Task: estimate the HSE06-D3(BJ)//r2SCAN+rVV10 result for the ligand transfer F* + Hacac → acac* + HF, which hands acac to a top Ga atom (originally bonded to 3 N and 3 F) on GaN (0001) slab carrying 0.75 F per top Ga (1.40 nm² supercell) (remark: not checked against measurements; the polar slab has an unscreened field).
Answer: energy of the most stable bound state found, relative to the separated reactants -3.31 eV